Simulation summary

Q: What does r2SCAN molecular dynamics give for the recoil ejection of MoF from the surface of monolayer of MoS2, then modified (S replaced by F: 8.6 per nm²) (kick along the outward normal to the group MoF as a whole with ligands that it shared with its neighbours, which has 3 Mo-S, 2 Mo-F and 2 F-Mo bonds to the surface and whose Mo lies 1.90 Å below the highest atom, 1.40 nm² cell at 0 K) (remark: not checked against measurements)?
A: The outward translational energy of desorbed MoF2 (estimated, 10.65 eV recoil) is 0.64 eV, the outward translational energy of desorbed MoF2 (estimated, 11 eV recoil) is 1.20 eV, the outward translational energy of desorbed MoF2 (estimated, 11.73 eV recoil) is 2.05 eV and the outward translational energy of desorbed MoF2 (estimated, 13.74 eV recoil) is 2.78 eV.